Computed values

interstitial H near the interface of amorphous SiO2 on amorphous InGaZnO4 (model 2), 5.0 Å into the amorphous SiO2 from interface 2, bonded to 1 O at charge +1, bonded to 1 Si at charge -1 by TASK (remark: one site in one model; shallow levels aren't counted) -> stable charge across the gap of amorphous InGaZnO4 1 e